With r2SCAN+rVV10, we obtain for a substitutional nickel impurity at the platinum site in PtCoGe4 [R-3m] (1 in every 4 substituted) an energy of substitution of 0.5 eV. Calculations on a substitutional sulfur impurity at the oxygen site (next to 1 Zn) in ZnSr2O3 [Immm] (1 in every 15 substituted) with PBEsol yield an energy of substitution of 2.2 eV. Calculations on a substitutional manganese impurity at the titanium site in NbTiSi2As2 [P4mm] (1 in every 4 substituted) with vdW-DF2 (remark: doubtful: it includes the strain energy of another functional's geometry) yield an energy of substitution of 1.8 eV. With MS0, we obtain for a substitutional rhodium impurity at the chromium site (3-fold site) in Cr23C6 [Fm-3m] (1 in every 23 substituted) (remark: doubtful: it includes the strain energy of another functional's geometry) an energy of substitution of 0.7 eV. Calculations on a substitutional beryllium impurity at the zinc site in orthorhombic zinc germanium nitride (1 in every 8 substituted) with PBEsol yield an energy of substitution of -1.3 eV. Calculations on a substitutional silicon impurity at the carbon site (site 2 of 2) in NbTiC [R3m] (1 in every 8 substituted) with PBEsol yield an energy of substitution of 2.9 eV. Calculations on Fe substituting for Si in Cu2HgSiSe4 [Pmn21] (1 in 4) with SCAN+rVV10 (remark: doubtful: it includes the strain energy of another functional's geometry) yield an energy of substitution of 0.6 eV. Calculations on a substitutional lanthanum impurity at the scandium site in SnTiSc2N [P4/mmm] (1 in every 12 substituted) with LDA (remark: doubtful: it includes the strain energy of another functional's geometry) yield an energy of substitution of 1.8 eV. Calculations on Sn substituting for Ti in MgScTiS4 [Imma] (1 in 4) with HSE06 yield an energy of substitution of 3.5 eV. With r2SCAN+rVV10, we obtain for a substitutional nickel impurity at the scandium site (site 1 of 2) in ScY3O6 [R-3] (1 in every 4 substituted) an energy of substitution of 7.9 eV. Calculations on a substitutional copper impurity at the iron site in FeW2B2 [P4/mbm] (1 in every 6 substituted) with PET-OMat-S (machine-learned potential) yield an energy of substitution of 1.1 eV. Calculations on a substitutional fluorine impurity at the carbon site (6-fold site) in Al6C3N2 [R-3m] (1 in every 12 substituted) with PBEsol yield an energy of substitution of -0.6 eV. Calculations on Nb substituting for V (site 1 of 2) in V5RuGa2 [P-4m2] (1 in 20) with rev-vdW-DF2 (remark: doubtful: it includes the strain energy of another functional's geometry) yield an energy of substitution of 0.4 eV. With MACE-MPA-0 (machine-learned potential), we obtain for a substitutional antimony impurity at the selenium site (site 1 of 3) in HgCdSeTe [P3m1] (1 in every 9 substituted) an energy of substitution of 0.9 eV. Calculations on a substitutional tin impurity at the germanium site (site 1 of 2) in gamma-germanium monoselenide (1 in every 16 substituted) with r2SCAN+rVV10 yield an energy of substitution of -0.2 eV. Calculations on Cu substituting for Fe in V2MoFe [P4/mmm] (1 in 8) with LDA (remark: doubtful: it includes the strain energy of another functional's geometry) yield an energy of substitution of 0.9 eV.